Computed values

According to LAK + Landauer transport, Ru at the Σ5 (310)[001] symmetric tilt grain boundary in bcc Mo (substituting for Mo, 6.37 solute atoms per nm²) (remark: the same calculation in r2SCAN missed its lab check on pure metals' clean boundaries; may not be converged) has a specific resistance added to the clean boundary's of 0.1 fΩ m², a specific resistance of 0.803 fΩ m², a mean electron reflection probability of 48.7 % and a Landauer conductance per area of 0.6072 ×10¹⁵ S/m².